First-principles data

Task: estimate the r2SCAN+rVV10 result for a free-standing (-111) film of 6 cation layers cut from monoclinic (P21/c) ZrO2 (bare, doped with 1 Sn for Zr per 44 Å² cell, dopants in the second cation layer) (remark: not checked against measurements).
Answer: avg. effective CN of Sn 6.4, average Sn bond length 2.109 Å, mean net atomic charge of Sn from Bader analysis 2.58 e and mean bond-vector change far from the dopant atoms 0.00 Å